Calculated properties

harmonic transition-state theory on rev-vdW-DF2 gives loss of one Cl atom from adsorbed TaCl2 to the surface, forming TaCl* and Cl*, on Si-terminated TaSi2(10-12) (remark: this method missed its lab check on barriers) a base-10 logarithm of the forward reaction rate constant in s⁻¹ at 200 °C of 10.3, a base-10 logarithm of the forward reaction rate constant in s⁻¹ at 300 °C of 10.7, a base-10 logarithm of the forward reaction rate constant in s⁻¹ at 400 °C of 11.0 and a common logarithm of the rate constant of the back reaction in s⁻¹ per site, at 300 °C and unit coverages of 9.7.
DFT-PBEsol predicts that isolated Ru(ads) on biaxially strained Ir(111) (ε = −1.5%, compressive) (remark: the same calculation in r2SCAN+rVV10 missed its lab check on metal adatoms) has an E_ads (vs. isolated atom, negative = bound) of -5.509 eV.
r²SCAN ΔSCF on r²SCAN+rVV10 geometries predicts that a surface O atom (bonded to H and 5 Mg; donating 2 H bonds to O; 0.1 Å above the adsorbate-free surface's top heavy atom) beside reacted acetic acid (split into C2H3O2 (on Mg) and H (on O)) on clean MgO(100) slab (coverage 0.71 × 10¹⁴ cm⁻²) (remark: other products may be lower) has a binding energy Eb of the oxygen 1s level with respect to the vacuum level of the surface without adsorbates (calibrated to one measured line) of 536.23 eV, an O 1s CLS relative to the substrate component of 2.36 eV, an initial-state contribution to the O 1s core-level shift relative to the substrate peak of 1.83 eV and a core-hole screening contribution to the O 1s BE shift relative to the substrate signal of 0.53 eV.
DD-RSH-CAM predicts that W on Si's site in Si2ON2 (Cmc21) (remark: spin-orbit coupling matters here, and is left out; less sure for a partly filled d or f shell; the host's gap may be too wide) has a (2+/+) level relative to the valence band maximum of 2.28 eV, a (2+/+) level's depth below the conduction band minimum of 5.83 eV, a (+/0) level relative to the valence band maximum of 3.75 eV, a (+/0) level's depth below the conduction band minimum of 4.36 eV, a (0/2-) level relative to the valence band maximum of 6.24 eV and a (0/2-) level's depth below the conduction band minimum of 1.87 eV.
ωB97M-V//r²SCAN+rVV10 gives ZnMe2 adsorbed on amorphous SiO2 with 4.1 OH per nm² (coverage 0.69 per nm², intact) (remark: the same calculation in r2SCAN+rVV10 missed its lab check; one small patch, and a learned potential made the glass; the surface is metastable, as it has a lower form) an E_slab+ads − E_slab − E_ads,free of -0.65 eV.
In experiments on LuCu2In (Fm-3m), a = 6.509 Å (MnCu2Al type). RPBE gives Heusler LuCu2In (Fm-3m, No. 225) a cell parameter a of 6.6482 Å.
B2GP-PLYP-D3(BJ)//ωB97X-D3(BJ) predicts that the gas-phase ion-pair formation e⁻ + Si(NHtBu)2 → Si(NHtBu)⁻ + NHtBu⁺ (rearranged) + e⁻ (remark: not checked against measurements; a ground state's spin is unsure) has a thermochemical reaction threshold ΔE(0 K) of 8.87 eV.
transition-state theory on RPBE gives the isolated Cu adatom on Co(0001) at an A step (square microfacet) (remark: the same calculation in r2SCAN+rVV10 missed its lab check on barriers) a ledge-diffusion hop rate per path along the step bottom at 25 °C of 1.3e+08 s⁻¹, a ledge-diffusion hop rate per path along the step bottom at 100 °C of 1e+09 s⁻¹, a ledge-diffusion hop rate per path along the step bottom at 250 °C of 1e+10 s⁻¹ and a ledge-diffusion hop rate per path along the step bottom at 400 °C of 3.8e+10 s⁻¹.
transition-state theory on optB88-vdW//r²SCAN+rVV10 gives the reaction [C3H9OSi]* + Hf(NMe2)4 → NMe2* + [C3H9OSi]Hf(NMe2)3* (Hf(NMe2)4 = tetrakis(dimethylamido)hafnium) at a full inhibitor layer of methoxytrimethylsilane (bound by SiMe3(OMe) → SiC4H11O* + ½ H2; 2.5 per nm²), less one molecule per cell, on clean Ru(0001) (in-plane cell area 1.57 nm², pressure of the gas 10 Pa) (remark: not checked against measurements; from a constrained structure, not a true saddle; with estimated vibrations) a decadic logarithm of the rate coefficient in s⁻¹ for reaction out of the adsorbed state at 250 °C of 1.0.
Experimentally, Cu (Fm-3m) has a mean surface energy of 1.67 J/m² (near melting point). r²SCAN+rVV10 on rescaled PBEsol geometries gives a (132) slab of Cu (Fm-3m, No. 225) (unreconstructed (111) vicinal) (remark: not checked against measurements) a surface energy σ of 2.1 J/m2.
HSE06//r²SCAN+rVV10 gives the removal of one surface atom as H2O(g) on hydroxylated α-Al2O3(0001), with 15.3 bridging OH per nm², after adsorbing 1.5 HCl per nm² (1.37 nm² cell) (remark: not checked against measurements; an upper bound) a removal energy of the most easily removed site found, with surface species providing any ligands of 1.06 eV.
DFT-PBEsol gives the Al vacancy on Al-terminated C15 Al2Lu(111) (ideal cut, lowest-energy termination) (remark: not checked against measurements) an effective formation energy with chemical potentials set by the stoichiometric bulk crystal at 300 °C of 1.01 eV.
TASK on r²SCAN geometries predicts that Bi-doped Ge (Fd-3m, 6.8×10²⁰ cm⁻³, 1.56 at.% substitutional Bi) (periodically doped with neutral impurities, r2SCAN cell parameters from before doping, excluding SOC, CB edge read at the L point) (remark: not checked against measurements) has a number of delocalised electrons contributed per dopant of 1.
transition-state theory with Eckart tunneling on ωB97M-V//ωB97X-D3(BJ) predicts that WCl5 + N2H4 → W(NH2NH)Cl4 + HCl (gas-phase protonolysis) (remark: this method missed its lab check on rates; a lower saddle may exist; a far lower saddle may exist; overstated, as the saddle lies below the reactants; strong spin-orbit coupling is left out) has a log₁₀ of the second-order rate constant (cm³ molecule⁻¹ s⁻¹) in the infinite-pressure limit at 100 °C of -11.1, a log₁₀ of the second-order rate constant (cm³ molecule⁻¹ s⁻¹) in the infinite-pressure limit at 200 °C of -12.0, a log₁₀ of the second-order rate constant (cm³ molecule⁻¹ s⁻¹) in the infinite-pressure limit at 300 °C of -12.6 and a log₁₀ of the second-order rate constant (cm³ molecule⁻¹ s⁻¹) in the infinite-pressure limit at 400 °C of -13.0.
rev-vdW-DF2 gives cyclo[CH(SiCl2)CHCHCHCH]/TiSi(210) (Si termination, b < c < a) a shortest Cl–Ti bond length between adsorbate and surface of 2.59 Å, a shortest Si–Ti bond length between adsorbate and surface of 2.45 Å, a longest chlorine-silicon bond length in the adsorbate of 2.30 Å, a length of the Si–C bond in the adsorbed state of 1.97 Å and a longest C-C bond length in the adsorbate of 1.48 Å.
CCSD(T)//ωB97X-D3(BJ) predicts that Zn(SH)(g) + e⁻ → Zn(g) + SH⁻(g) (remark: not checked against measurements) has a thermochemical reaction threshold ΔE(0 K) of -1.04 eV.
DFT-r2SCAN gives an O atom (bonded to 2 Ga and 1 Zn; to 1 In, 2 Ga and 1 Zn without the defect; 2.19 Å from the defect) at an O vacancy (charge +2; the missing O was bonded to 1 In, 2 Ga and 1 Zn; nearest metals In at 2.2 Å, Ga at 2.2 Å, Ga at 2.4 Å, Zn at 3.1 Å and Ga at 3.2 Å) in amorphous In-Ga-Zn-O (In:Ga:Zn = 4:2:3) (remark: such values missed their lab check; a learned potential made the glass; the structure isn't a minimum in HSE06) a C_Q (e²qQ/h) of ¹⁷O of 5.12 MHz and an EFG asymmetry parameter η of 0.76.
DFT-PBEsol gives perovskite-phase BaTiO3 with Al occupying 1 of the Ti sites and F occupying 1 of the O sites in 8 formula units (zero-stress geometry with Cm symmetry, lowest-energy atomic arrangement found, axes chosen so that apc ≤ bpc ≤ cpc) (remark: the same calculation in r2SCAN+rVV10 missed its lab check; the cell is polar, so this may be a frozen ferroelectric's response) a wavenumber of the soft transverse optical phonon polarised along a of 93 cm-1, a wavenumber of the soft transverse optical phonon polarised along b of 93 cm-1, a soft-mode frequency ωs in the c direction of 163 cm-1, an a-axis soft-mode contribution normalized to the a-axis ionic dielectric constant of 0.11, a ratio of the soft-mode dielectric strength to the ionic permittivity along b of 0.11 and a soft-mode fraction of the ionic dielectric constant along c of 0.26.
ωB97X-D3(BJ) predicts that gaseous SnCl4(PH3) (name: tetrachloro(phosphine)tin) has a zero point energy (ZPE) of 0.877 eV.
rev-vdW-DF2 predicts that Ge in place of one Al atom in the top plane of the Al/Co-terminated CoAl(110) surface has a vertical position of Ge above the clean surface's outermost atoms of 0.09 Å, a Ge displacement from the ideal lattice site of 0.09 Å, a minimum Ge–Co interatomic distance of 2.42 Å, a minimum Ge–Al interatomic distance of 2.85 Å, a QTAIM charge of Ge of -0.11 e and a largest shift in a host atom's position of 0.06 Å.
DFT-r2SCAN predicts that an O atom (bonded to 2 In and 2 Zn; 3.28 Å from the defect) at an O vacancy holding one H (charge +1; as H on metal; the missing O was bonded to 4 Zn; nearest metals Zn at 1.7 Å, Zn at 2.0 Å, Zn at 2.4 Å, Zn at 2.6 Å and Zn at 3.4 Å) in amorphous In-Zn mixed oxide with a molar In-to-Zn ratio of 1:3 (remark: not checked against measurements; a learned potential made the glass; includes a lasting rearrangement of the glass; without the cell's charged background, about 0.2 eV higher per unit of positive charge; with the core hole its sign may differ) has an initial-state ΔBE(O 1s) vs. the O mean in the defect-free film of 0.18 eV and an O 1s binding energy shift in the initial-state approximation, relative to the same atom without the defect of 0.10 eV.
DFT-r2SCAN predicts that a Ga atom (bonded to 4 O; 2.79 Å from the defect) at interstitial H (charge -1; as a hydroxyl; nearest metals Ga at 2.4 Å, In at 2.5 Å, Ga at 2.8 Å, Ga at 2.9 Å and In at 3.0 Å) in amorphous In-Ga-Zn-O (In:Ga:Zn = 1:2:1) (remark: not checked against measurements; a learned potential made the glass; it may ionize in a larger cell; metals trap two of the electrons, and in HSE06 such forms are almost never as stable as charge +1; includes a lasting rearrangement of the glass; without the cell's charged background, about 0.2 eV higher per unit of positive charge; with the core hole its sign may differ) has an initial-state ΔBE(Ga 1s) vs. the Ga mean in the defect-free film of 0.18 eV and a Ga 1s binding energy shift in the initial-state approximation, relative to the same atom without the defect of 0.07 eV.
CCSD(T) with measured sublimation enthalpies predicts that the reaction 3 MoO2I2(g) + 4 CO(g) → Mo(s) + 2 MoOI3(g) + 4 CO2(g) has a 298 K reaction enthalpy of -2.53 eV.
ωB97M-V//ωB97X-D3(BJ) predicts that loss of I⁻ from gaseous CFBr2I⁻ to give CFBr2 (remark: not checked against measurements) has a ΔE of dissociation at 0 K of 0.57 eV.
PBEsol + Boltzmann transport with a constant mean free path gives WC-type NbN (at the r2SCAN equilibrium geometry) (remark: the same calculation in r2SCAN missed its lab check) a low-field Hall coefficient R0 for H ∥ a at T = 295 K of 31.3 ×10⁻¹⁰ m³/C, a low-field ordinary Hall coeff. (295 K, B ∥ c, n-type negative) of 18.0 ×10⁻¹⁰ m³/C and an ordinary RH at 295 K (low-field limit, directional average, negative if electron-like) of 26.9 ×10⁻¹⁰ m³/C.
r²SCAN+rVV10 + harmonic transition-state theory on rescaled r²SCAN geometries and vibrations gives S migration by the interstitial mechanism in Rh (Fm-3m) (remark: not checked against measurements; the small cell strains the saddle, raising its energy; most of the impurity would be trapped at vacancies, so a measured diffusivity would be lower) a log10 of the diffusion coefficient in m²/s at 100 °C of -31.6, a log10 of the diffusion coefficient in m²/s at 400 °C of -20.2, a log10 of the diffusion coefficient in m²/s at 800 °C of -15.0, an apparent activation energy of the diffusion coefficient at 400 °C of 1.88 eV and a log10 of the diffusion pre-exponential factor D0 (m²/s) at 400 °C of -6.2.
r²SCAN+rVV10 predicts that an m-Hf0.5Zr0.5O2 (-111) slab in vacuum (P21/c, 5 cation layers) (44 Å² in-plane cell with alternate Hf and Zr layers, 4 O removed and 4 NH substituted at each of the two surfaces) (remark: not checked against measurements; sensitive to the arrangement of H) has a mean d(M–N_4c) on the higher-E_vac face of 2.13 Å, an average partial charge (Bader) of N with cation coordination number 4 at the higher-vacuum-level termination of -1.69 e, an average bond length of NH bonded to 3 cations on the surface with the higher vacuum level of 2.26 Å, an average Bader charge of NH bonded to 3 cations on the surface with the higher vacuum level of -1.24 e, an average bond length of NH2 bonded to 2 cations on the surface with the higher vacuum level of 2.32 Å and an average Bader charge of NH2 bonded to 2 cations on the surface with the higher vacuum level of -0.64 e.
ωB97M-V/SMD//B3LYP-D4 predicts that the first transition state in the aqueous cleavage of the Si-N bond of Si(OH)3-NH2 (a cluster model of silicon nitride) by water (3 further explicit waters, in pure water, associative path; at this point: Si-O forms and 2 H transfers) has a Wiberg bond index of the Si–N bond to the leaving group of 0.46, an IAO-derived charge of the silicon center of 1.85 e, an IAO charge on the leaving N of -0.77 e and a Wiberg index for the partially formed Si-O bond of 0.28.
TASK predicts that V_O defect in the interface region of Al2O3 on GaN(0001) (amorphous Al2O3 on GaN(000-1) (N face), interface no. 2, 3.8 Å from the interface into the Al2O3, site with 4 Al nearest neighbours) (remark: one site in one model; not converged with the cell's size; a lower structure may be missing; the same calculation in HSE06 missed its lab check) has an effective electron correlation energy, U_eff, of the defect in charge state +1 of -0.71 eV.
optB88-vdW//rev-vdW-DF2 gives the formation of SiH2* and an adsorbed chlorine atom from SiH2Cl* on silicon-terminated C49-type TiSi2(021) (Miller indices for a < c < b) (remark: not checked against measurements) a reaction energy relative to isolated adsorbed species, without coadsorbate interactions of -0.24 eV.
HSE06 on r²SCAN+rVV10 geometries gives o-HfO2 (Pbcn) (coherent with the (111) plane of the polar phase at +3% biaxial strain, in its own most stable orientation) (remark: not checked against measurements) a calculated energy gap of 6.5 eV.
r²SCAN with HSE06 band edges predicts that the argon interstitial in O2 Zr1 (P42/nmc, No. 137) (remark: a lower state may be missing; the carriers may be the host's own; an unsure finite-size correction) has a ZPL of the conduction-band-to-defect transition (initial charge state +4) of 3.74 eV, a Franck–Condon relaxation energy on electron trapping by the +4 charge state of 3.08 eV, an average phonon energy for electron capture in charge state +4 of 37 meV, a lower bound on the Huang–Rhys factor S for electron capture in charge state +4 of 83.8 and a classical nonradiative multiphonon (NMP) barrier for electron capture in charge state +4 of 0.04 eV.